Cl6LiLuRb2 (#166), fixed Cs2LiLuCl6 cell / r2SCAN+rVV10 / electron effective mass: 0.49 m_e
Ge5Si9 (R3m), -0.5% biaxial strain in the (10-10) plane / DFT-PBEsol (remark: doubtful: the gap is so narrow that the bands may be inverted) / electron effective mass: 0.27 m_e
SiP2O7 (P63/m), -1% biaxial strain in the (0001) plane / DFT-PBEsol / electron effective mass: 0.54 m_e
ordered ScGa0.5Al0.5O3 (#146), -1.5% (0001) biaxial strain / DFT-PBEsol (remark: doubtful) / electron effective mass: 2.27 m_e
H6Li2O10SSe (#1) / DFT-PBEsol (remark: doubtful) / electron effective mass: 0.89 m_e
RbCl (Pm-3m), -1% biaxial strain in the (110) plane / PBEsol+SOC / electron effective mass: 0.36 m_e [lab value: unstrained RbCl (Fm-3m): electron mass 1.038 m_e (polaron mass, cyclotron resonance)]
rutile zinc(II) fluoride, [100] axis strained by +1.6%, remaining dimensions unchanged / DFT-PBEsol / electron effective mass: 0.42 m_e
AlGaO4Zn (#74), +2.4% (001) biaxial strain, out-of-plane dimension fixed / DFT-PBEsol / electron effective mass: 0.27 m_e
ordered Hf0.75Zr0.25O2 (#115) / r2SCAN+rVV10 / electron effective mass: 1.04 m_e
Zn2SSe (P3m1), +2% biaxial strain in the (11-20) plane / DFT-r2SCAN / electron effective mass: 0.16 m_e
Ga6SeS5 (Cm) / PBE+D3 / electron effective mass: 0.17 m_e
ordered AgTa0.5Nb0.5O3 (#148) / DFT-PBE / electron effective mass: 0.45 m_e
ordered Sn0.125Si0.875C (#156), +4.5% shear, axes [11-20] and [0001] / GFN1-xTB (tight binding) / electron effective mass: 0.93 m_e
AgCl3Li2 (#71), +2.4% (100) biaxial strain / r2SCAN+D3(BJ) / electron effective mass: 0.47 m_e
4H-SiC (P63mc), -2.4% biaxial strain in the (0001) plane / DFT-PBE / electron effective mass: 0.35 m_e [lab value: unstrained SiC (4H, P63mc): electron mass 0.36 m_e (300 K)]
F4MnNi (#65) / DFT-PBEsol (remark: doubtful) / electron effective mass: 2.42 m_e